Simulation summary

formula  symmetry  case  method  result
cubic In₂Sn₂O₇  Fd-3m  -  r2SCAN  volume per atom 12.2 Å^3/atom
(201)-oriented orthorhombic Cu₂In₂O₅ surface  Pna2₁  -  r2SCAN+U+rVV10  E_surf 1.56 J m⁻²
tetragonal K₂CeY₂Zr₂O₁₀  I4/mmm  -  r2SCAN  shear modulus G 50 GPa; modulus of elasticity 130 GPa
sodalite-type Ca₄Al₆O₁₃  -  start: r²SCAN  GW (G0W0@r2SCAN)  calculated electronic band gap 6.75 eV
trigonal LaAg₄Sc₃S₈  P3m1  -  the study of doping limits (r2SCAN, against HSE06's band edges)  p-type Fermi-level pinning energy above the valence-band maximum 0.93 eV; n-type doping limit (E_CBM − EF) 1.27 eV; lower of the two doping limits, each measured into the gap from its band edge 0.93 eV
(110)-oriented tetragonal RbBa₂Sr₂Ca₂H₅S₄ surface  I4/mmm  -  r2SCAN  E_surf 0.40 J m⁻²
(001)-oriented beta-NdIr₂Si₂ surface  -  -  r2SCAN  E_surf 1.72 J m⁻²
rhombohedral ordered MgTe₀.₂Se₀.₆S₀.₂  R3m  -  HSE06+D3  magnetization M 0.00 μB/atom
(113)-oriented tetragonal TmCoGa₅ surface  P4/mmm  NM calculation  r2SCAN  E_surf 1.29 J m⁻²
(111)-oriented monoclinic ordered InTe₀.₇₅Se₀.₂₅ surface  P2/c  -  r2SCAN+rVV10  E_surf 0.41 J m⁻²
(0001)-oriented rhombohedral La₄Ti₃O₁₂ surface  R-3  -  r2SCAN  ionisation energy 5.50 eV
(001)-oriented tetragonal BaLaScOsSiO₃ surface  P4/nmm  -  r2SCAN  WF 1.12 eV
(114)-oriented tetragonal W₄Ni₂Rh₃Ir₇ surface  P-4m2  NM calculation  r2SCAN  E_surf 2.55 J m⁻²
tetragonal CaNiRuB₂  I-4m2  -  r2SCAN  magnetization M 0.00 μB/atom
tetragonal ZnIn₂GeN₄  P-4  -  r2SCAN  bulk modulus 159 GPa
triclinic TlRe₂O₈  P-1  -  HSE06  calculated electronic band gap 3.24 eV
tetragonal Ba₃HfO₅  I4/mcm  -  r2SCAN  volume per atom 18.6 Å^3/atom
orthorhombic Li₂CuVO₄  Pmn2₁  -  the study of doping limits (r2SCAN, against HSE06's band edges)  p-type Fermi-level pinning energy above the valence-band maximum -0.47 eV; n-type doping limit (E_CBM − EF) 1.46 eV
trigonal CaMgAlPN₄  P3₁  -  r2SCAN  E_form -1.30 eV atom⁻¹
(001)-oriented tetragonal ScB₂C surface  P4₂/mbc  -  the study of adsorption in HSE06+D4 (starting from r2SCAN's structures)  adsorption energy of hydrogen from HSE06 with the D4 dispersion correction -1.23 eV; HSE06-D4 adsorption energy of CO -2.95 eV; difference in adsorption energies (H minus CO) at the HSE06-D4 level 1.72 eV
RbKPbSnBr2Cl4  P-1  S on Cl's site  r2SCAN+rVV10, against HSE06's band edges  dopant acceptor level above the VBM 0.48 eV; distance of the deepest charge transition level from the closer band edge 0.48 eV
rhombohedral Sc₂ZrC₂Bi₂  R-3m  -  r2SCAN+D4  sliding barrier ΔE_slide 1.82 meV/Å²; barrier height for layer gliding (at the higher-barrier gap where there are two) 1.82 meV/Å²
orthorhombic Ba₂CaH₆  Cmce  -  r2SCAN+U ΔSCF, scaled to measurement  estimated energy of the first Ce³⁺ 4f–5d absorption band 2.04 eV
Hg3(BF4)2F4  R-3  -  HSE06+D3  calculated electronic band gap 3.72 eV